Computed values

interstitial C at the Σ3 (111)[1-10] symmetric tilt grain boundary in bcc W, one C atom per 0.17 nm² of boundary, pulled along its normal at 0 K with the lateral lattice held, 30-site bicrystal 4.5 Å across at its narrowest with boundaries 14 Å apart, strain counted from the clean bicrystal's length | DFT (r2SCAN) (remark: a rearranged structure's, as it gave way in part first, so it may depend much on the loading steps) | distance between the C-W neighbours that the load stretches most (at the highest stress) 3.88 Å | radius of the largest void, to the nearest nucleus (at the highest stress) 2.4 Å | largest lateral slip between neighbouring atoms (at the highest stress) 1.4 Å